Calculated properties

Li$_{2}$SrS$_{2}$ (No. 164) / hybrid DFT (HSE06) / calculated band gap 4.22 eV
CoRuAg (No. 107) / WC / net moment 0.29 μB/atom
Mg$_{3}$BN$_{3}$ (No. 123), +3.6% shear strain between [110] and [001] / PET-OMAD-S (machine-learned potential) / mean lattice thermal conductivity at 300 K 14.65 W/(m K) / lattice thermal conductivity across the c axis at 300 K 16.34 W/(m K) / lattice thermal conductivity along the c axis at 300 K 11.26 W/(m K) / mean lattice thermal conductivity at 300 K with a single isotope of each element 15.23 W/(m K)
MoAgPt (I4mm) / OFR2 / volume 15.6 Å³/atom
TiPt$_{6}$Pd (No. 123) / LAK / density of states within about 0.2 eV of the Fermi level 0.842 states/eV per atom
Pt4Pd3Si (I4/mmm) / DFT-LDA / density of states within about 0.2 eV of the Fermi level 1.015 states/eV per atom
Rh4Co (I4/m) / v2-sregTM / net moment 0.48 μB/atom
TaAu (No. 129) / rev-vdW-DF2 / volume 17.6 Å³/atom